{"compound": "rubidium indium telluride (RbInTe2)", "space_group": "I4/mcm", "method": "r²SCAN+rVV10", "theoretical least direct gap [eV]": 1.68}